PBEsol predicts that Ge$_2$BO$_3$Br (#150) has a single-crystal elastic constant C13 of 15.65 GPa, a single-crystal elastic constant C33 of 56.15 GPa, a single-crystal elastic constant C44 of 15.84 GPa, a Poisson's ratio (Hill) of 0.300, a polycrystalline longitudinal sound velocity of 4.230 km s⁻¹ and a speed of sound (shear waves, polycrystal) of 2.261 km s⁻¹.
PBEsol predicts that CaIn$_2$Se$_4$ (#97) has a single-crystal elastic constant C13 of 17.41 GPa, a single-crystal elastic constant C33 of 99.31 GPa, a single-crystal elastic constant C44 of 16.11 GPa, a Poisson's ratio (Hill) of 0.302, a polycrystalline longitudinal sound velocity of 3.262 km s⁻¹ and a speed of sound (shear waves, polycrystal) of 1.737 km s⁻¹.
HSE06+D3(BJ) predicts that ordered In$_{0.25}$Al$_{0.75}$Te (#186) has a single-crystal elastic constant C13 of 12.37 GPa, a single-crystal elastic constant C33 of 43.33 GPa, a single-crystal elastic constant C44 of 13.19 GPa and a Poisson's ratio (Hill) of 0.238.
PBEsol predicts that KMg$_4$Sb$_3$ (#166) has a single-crystal elastic constant C13 of 12.62 GPa, a single-crystal elastic constant C33 of 41.76 GPa, a single-crystal elastic constant C44 of 17.92 GPa, a Poisson's ratio (Hill) of 0.233, a polycrystalline longitudinal sound velocity of 3.961 km s⁻¹ and a speed of sound (shear waves, polycrystal) of 2.337 km s⁻¹.
HSE06 gives Ti$_2$RuZn (#123) a single-crystal elastic constant C13 of 123.6 GPa, a single-crystal elastic constant C33 of 215.0 GPa, a single-crystal elastic constant C44 of 98.60 GPa, a Poisson's ratio (Hill) of 0.269, a polycrystalline longitudinal sound velocity of 6.345 km s⁻¹ and a speed of sound (shear waves, polycrystal) of 3.568 km s⁻¹.
PBEsol predicts that ordered In$_{0.375}$Ga$_{0.625}$P (#156) has a single-crystal elastic constant C13 of 37.20 GPa, a single-crystal elastic constant C33 of 167.4 GPa, a single-crystal elastic constant C44 of 33.71 GPa, a Poisson's ratio (Hill) of 0.267, a Vickers hardness predicted by an empirical model of 6.294 GPa and a polycrystalline longitudinal sound velocity of 5.443 km s⁻¹.
PBEsol predicts that Ga$_4$GeO$_4$ (#82) has a single-crystal elastic constant C13 of 69.88 GPa, a single-crystal elastic constant C33 of 127.6 GPa, a single-crystal elastic constant C44 of 49.88 GPa, a Poisson's ratio (Hill) of 0.311, a polycrystalline longitudinal sound velocity of 4.977 km s⁻¹ and a speed of sound (shear waves, polycrystal) of 2.605 km s⁻¹.
LDA gives CsZnAs (#194) a single-crystal elastic constant C13 of 11.53 GPa, a single-crystal elastic constant C33 of 60.07 GPa, a single-crystal elastic constant C44 of 16.47 GPa, a Poisson's ratio (Hill) of 0.234, a polycrystalline longitudinal sound velocity of 3.655 km s⁻¹ and a speed of sound (shear waves, polycrystal) of 2.154 km s⁻¹.
PBEsol gives BeMgSnSiP$_4$ (#82) a single-crystal elastic constant C13 of 58.09 GPa, a single-crystal elastic constant C33 of 125.8 GPa, a single-crystal elastic constant C44 of 48.00 GPa, a Poisson's ratio (Hill) of 0.283, a polycrystalline longitudinal sound velocity of 6.400 km s⁻¹ and a speed of sound (shear waves, polycrystal) of 3.520 km s⁻¹.
PBEsol predicts that MgZr2C (R-3m) has a single-crystal elastic constant C13 of 35.07 GPa, a single-crystal elastic constant C33 of 146.8 GPa, a single-crystal elastic constant C44 of 40.74 GPa, an orientationally averaged unscreened plasma frequency of 2.914 eV, an ω$_p$ ∥ c of 2.241 eV and a direction-averaged ρλ of 27.27 10⁻¹⁶ Ω m².
HSE06 predicts that Cr$_2$Ga (#139) has a single-crystal elastic constant C13 of 145.1 GPa, a single-crystal elastic constant C33 of 289.5 GPa, a single-crystal elastic constant C44 of 139.3 GPa, a Poisson's ratio (Hill) of 0.247, a polycrystalline longitudinal sound velocity of 6.983 km s⁻¹ and a speed of sound (shear waves, polycrystal) of 4.048 km s⁻¹.
HSE06 predicts that Sc$_2$InAl$_2$N$_5$ (#160) has a single-crystal elastic constant C13 of 93.97 GPa, a single-crystal elastic constant C33 of 512.7 GPa, a single-crystal elastic constant C44 of 138.5 GPa, a Poisson's ratio (Hill) of 0.233, a polycrystalline longitudinal sound velocity of 9.012 km s⁻¹ and a speed of sound (shear waves, polycrystal) of 5.317 km s⁻¹.